Simulation summary

With LDA, we obtain for PdAu2SrGe (Imm2) (remark: doubtful: it includes the strain energy of another functional's geometry) a formation energy of -0.5 eV/atom. With PET-MAD-S 1.6 (machine-learned potential), we obtain for K3FrI4 (Cmmm) a formation energy of -1.8 eV/atom. Calculations on AgRhTi (C2/c) with r2SCAN yield a formation energy of -0.4 eV/atom. With WC, we obtain for Y6Si3Te2S (C2/m) (remark: doubtful: it includes the strain energy of another functional's geometry) a formation energy of -1.2 eV/atom. Calculations on MoTi2SiC4 (P3m1) with r2SCAN yield a formation energy of -0.1 eV/atom. With PBEsol, we obtain for K2TeBr4I2 (I4/m) a formation energy of -1.1 eV/atom. Calculations on InAgYCa (F-43m) with vdW-DF-C09 yield a formation energy of -0.5 eV/atom. Calculations on Zn4MoTi (P4/mmm) with MACE-MPA-0 (machine-learned potential) (remark: doubtful: it relaxed to a cell whose proportions differ from the given one's by over 8%) yield a formation energy of 0.0 eV/atom. With HSE06, we obtain for InAg8Au2Sb (C2/m) a formation energy of 0.0 eV/atom. Calculations on HfZr2TiN4 (P-6m2) with PET-MAD-S 1.6 (machine-learned potential) yield a formation energy of -1.9 eV/atom. With HSE06, we obtain for Zn4Mg2S5Se (Pmm2) a formation energy of -0.9 eV/atom. Calculations on Sc2Y4ZnMgN2 (I4/mmm) with r2SCAN+D3(BJ) yield a formation energy of -1.0 eV/atom.